Simulation summary

We ran DFT-HSE06 on Rb3KZn2Pb2 (Pm) and found that its computed lowest direct bandgap is 0.67 eV, its computed band gap with SOC is 0.48 eV and its computed direct gap Eg,dir with spin-orbit coupling included is 0.77 eV.